First-principles data

## Sr₆GeN₂(110) slab (space group C2/m), 9.5 Å thick film
r²SCAN+SOC results
WF: 2.46 eV

## BiGaO₃ (space group Cm), V_{Bi}×, 30-atom supercell, elemental reference states
rMS-RPBEl results
remark: doubtful: it includes the strain energy of another functional's geometry
energy of formation: 5.28 eV

## Sn₂Si₃C₄Ge (space group Imm2)
PBEsol results
softest optical mode frequency at q = 0 (negative if unstable): 43.25 cm-1

## Sc₃Co₂Si₃ (space group Cmcm)
HSE06 results
density of states within about 0.4 eV of the Fermi energy: 0.397 states/eV per atom

## wolframite-type InVO4 (space group P2/c), Hf substituting for In, 1 in 4
HSE06 results
remark: doubtful
calculated widest band gap in the vicinity of the Fermi level: 1.653 eV

## TiTaZnC, (112̄0) thin film, thickness ≈ 9 Å, indices referred to the ordered cell, Al substituted for the outermost Ti
HSE06 results
WF: 4.07 eV

## TiRu₆Al₅(010) slab (space group Cmmm), 19.0 Å thick film
r²SCAN+SOC results
remark: doubtful: it includes the strain energy of another functional's geometry
specific surface energy: 2.41 J/m^2

## Mg₄CdHg₅Te₁₀ (space group C2)
vdW-DF-cx results
remark: doubtful: it includes the strain energy of another functional's geometry
E_mix (ref. Mg₂Cd₃Te₅ and Mg₂Hg₃Te₅, both I4̄m2): -0.999 meV/atom

## Sc₅PSe₄(100) slab (space group I4/m), 4.3 Å thick film
r2SCAN results
WF: 3.04 eV

## EuHgSnS₄ (space group Ama2), Ga_{Hg}, 1 of 4 replaced
PBEsol results
a-axis lattice constant: 10.11 Å
b: 10.15 Å
c lattice constant: 6.553 Å
average distance from the dopant site to its 4 nearest neighbors: 2.335 Å
change in cell volume per atom: -0.707 %

## Ba₂Ga₃Ge (space group P6/mmm)
HISS+SOC results
density of states within about 0.4 eV of the Fermi energy: 0.334 states/eV per atom
E_mix (ref. BaGa₂ and BaGe₂, both P6/mmm): -86.15 meV/atom

## In₅GaTeSe₅ (space group Cm), 2D slab, 1 monolayer
HISS results
calculated Eg^dir: 2.457 eV
orientationally averaged effective hole mass (harmonic average): 0.283 m₀

## HfCu₂(101̄1) slab (space group P6/mmm), 15.6 Å thick film
HSEsol results
WF: 4.19 eV

## Zr₂ZnIn (space group I4/mmm)
PET-OMat-S (machine-learned potential) results
softest optical mode frequency at q = 0 (negative if unstable): 125.5 cm-1

## antifluorite Mg₂Si, S_{Si}, 1 of 16 replaced
PBEsol+D3(BJ) results
remark: doubtful: it includes the strain energy of another functional's geometry
ΔE_sub: -1.48 eV

## Cs₂Ag₂HfSe₄ (space group C222)
HSE12 results
calculated widest band gap in the vicinity of the Fermi level: 3.010 eV
calculated energy gap between occupied and unoccupied states: 3.010 eV